- VHf₂Se₆, sheet, isotropic in-plane strain of +1%: DFT (PBE) calculated band-gap energy 0.0 eV
- BaSO₃ (space group P2₁/m): HSE06@PBE calculated band-gap energy 5.8 eV
- SnSe₂, sheet, uniaxial strain ε_yy = -1.2%, y in-plane and ⊥ shortest lattice vector: WC calculated band-gap energy 0.6 eV
- Hf₂SrBaO₆ (space group P4/mmm), +0.5% uniaxial strain parallel to [001]: DFT (r2SCAN) calculated band-gap energy 4.2 eV
- Al₂Ga₃InP₆ (space group Pm), +0.5% uniaxial strain parallel to [010]: GW (G₀W₀@PBE) calculated band-gap energy 2.2 eV
- Sc₃GaO₆ (space group R3), +1% biaxial strain parallel to (0001), zero out-of-plane strain: hybrid DFT (HSE06) calculated band-gap energy 6.0 eV
- SrPbSiGeO6 (space group Pmmm), +1.5% biaxial strain in the (001) plane: GW (G₀W₀@PBE) calculated band-gap energy 2.0 eV
- Ti₃LaSi₄ (space group Pm), -1.2% equibiaxial strain in (010): DFT (r2SCAN) calculated band-gap energy 0.0 eV